First-principles data

| Formula | Case | Theory | Remark | Result |
|---|---|---|---|---|
| a free-standing (001) film of 2 cation layers cut from polar orthorhombic (Pca21) HfO2 | polar axis c, 1×2 cell, with 1 × (O²⁻ added on the positive face and O²⁻ taken off on the negative face) per 52 Å² cell, faces named by its polarization as cut | r2SCAN+rVV10 | not checked against measurements; the film left that phase as it relaxed, and what it became depends on the search | ⟨M–O⟩ bond length of 2-coordinated O at the negative polar (P⁻) termination 1.96 Å; mean QTAIM charge of O coordinated by 2 cations at the negative-polarization surface -1.22 e; ⟨M–O⟩ bond length of 3-coordinated O at the negative polar (P⁻) termination 2.11 Å; mean QTAIM charge of O coordinated by 3 cations at the negative-polarization surface -1.35 e; ⟨M–O⟩ bond length of 4-coordinated O at the negative polar (P⁻) termination 2.22 Å; mean QTAIM charge of O coordinated by 4 cations at the negative-polarization surface -1.35 e |
| free-standing (010) slab of polar orthorhombic (Pca21) Hf₀.₅Zr₀.₅O₂ with 8 cation layers | [001] polar axis, Hf and Zr on alternating atomic planes, pristine surfaces | r2SCAN+rVV10 | not checked against measurements | average bond length of 2-fold coordinated surface O 1.98 Å; mean QTAIM charge of surface O with 2 nearest-neighbour cations -1.23 e; average bond length of 4-fold coordinated surface O 2.22 Å; mean QTAIM charge of surface O with 4 nearest-neighbour cations -1.37 e |
| a free-standing (011) film of 4 cation layers cut from polar orthorhombic (Pca21) ZrO2 | polar axis c, with 1 × (OH⁻ added on the positive face and H⁺ added on the negative face) per 38 Å² cell | r2SCAN+rVV10 | not checked against measurements | ⟨M–O⟩ bond length of 2-coordinated O at the negative polar (P⁻) termination 2.04 Å; mean QTAIM charge of O coordinated by 2 cations at the negative-polarization surface -1.30 e; ⟨M–O⟩ bond length of 3-coordinated O at the negative polar (P⁻) termination 2.13 Å; mean QTAIM charge of O coordinated by 3 cations at the negative-polarization surface -1.32 e; average bond length of OH coordinated to 2 cations on the negatively polarized surface 2.23 Å; avg. Bader partial charge of OH (bound to 2 cations, negative polar surface) -0.72 e |